Calculated properties

| compound | space group | case | functional | remark | result |
|---|---|---|---|---|---|
| m-HfO2 | - | Ta–Sn complex (TaHf–SnHf), net spin moment: 0 μB for charge +1, 1 μB for charge 0, metastable defect configuration for charge 0 | HISS | one charge is never the lowest (negative U); the host also self-traps holes; such values missed their lab check | emission FWHM at 0 K for hole capture in charge state 0 0.55 eV |
| gaseous TaO2H | - | name: hydridodioxotantalum | binary-encounter-Bethe (BEB) theory on G0W0 levels//ωB97X-D3(BJ) | not checked against measurements | 12 eV total electron ionisation (EI) cross-section 0.128 Å²; 15 eV total electron ionisation (EI) cross-section 1.33 Å²; 20 eV total electron ionisation (EI) cross-section 3.33 Å²; 30 eV total electron ionisation (EI) cross-section 5.84 Å²; 50 eV total electron ionisation (EI) cross-section 7.95 Å²; 70 eV total electron ionisation (EI) cross-section 8.57 Å² |
| the reaction CH3NHCH* → CH3NHC* + H* on Co/Si-terminated CoSi2(110) | - | - | RPBE//rev-vdW-DF2 | - | Ea from the adsorbed reactant 0.87 eV |
| a single Cl adatom on bare WC(0001), ending in W | - | - | transition-state theory on RPBE with r2SCAN+rVV10's prefactor | the same calculation in r2SCAN+rVV10 missed its lab check on barriers | single-path hopping rate in the most favourable direction at 25 °C 3500 s⁻¹; single-path hopping rate in the most favourable direction at 100 °C 260000 s⁻¹; single-path hopping rate in the most favourable direction at 250 °C 3.6e+07 s⁻¹; single-path hopping rate in the most favourable direction at 400 °C 5.4e+08 s⁻¹ |
| cubic Y2O3 | Ia-3 | Hf on Y's site next to interstitial O, in its lowest form at each charge | DFT-HSE06 | not checked against measurements | (1-/2-) charge transition level above the VBM 5.59 eV; pressure coefficient of ε(-1/-2) − EV 24 meV/GPa; linear pressure coefficient of E_CBM − ε(-1/-2) 5 meV/GPa |
| a-Ga2O3:O_i | - | where it rests as peroxide at charge 0, bond lengths O–Ga 1.93, 1.95 Å on one end and O–Ga 1.93 Å on the other | HISS | a learned potential made the glass; not checked against measurements, and a related check on crystals missed; a single hole may be bound too weakly; one site in one model; includes a lasting rearrangement of the glass | (0/1-) charge transition level below the CBM 1.69 eV; (1-/2-) charge transition level below the CBM 2.42 eV; (1-/2-) charge transition level above the VBM 2.30 eV |
| SiO2 on Si0.5Ge0.5(001) with the in-plane lattice parameter of the Si0.5Ge0.5 fixed to that of Si | - | Si dangling bond (backed by two Si and one Ge, a centre of the Pb family) near the interface, 0.9 Å into the Si0.5Ge0.5 from interface 1, total charge 0, reaction: Si-H + H′2 → Si-H′ + HH′ | HISS + transition-state theory with a kT/h prefactor | one path at one site in one model; the same calculation in HSE06 missed its lab check | log10 of the zero-point-energy-corrected forward reaction frequency in Hz (s⁻¹) at 125 °C -20.7; log10 of the zero-point-energy-corrected forward reaction frequency in Hz (s⁻¹) at 400 °C -6.7 |
| aqueous cleavage of the Si-N bond of Si(OSi(OH)3)(OH)2-NHSiH3 (a cluster model of nitride with silica on it) by HF with H3PO4 | - | 3 additional explicit water molecules, 1 M preassociated etchant, associative pathway | ωB97M-V/SMD//B3LYP-D4 | this method missed its lab check | free energy of the pre-reaction complex with respect to the isolated reactants at 25 °C 16.7 kJ mol⁻¹; G_rel of the 1st TS (forming Si–F bond, 25 °C, zero at separated reactants) 24.0 kJ mol⁻¹; free energy of the adduct intermediate relative to the isolated reactants at 25 °C -14.8 kJ mol⁻¹; ΔG(isolated reactants → transition state 2) for cleavage of the Si–N bond at 25 °C -9.0 kJ mol⁻¹; ΔGPC relative to isolated reactants (T = 25 °C) -55.5 kJ mol⁻¹ |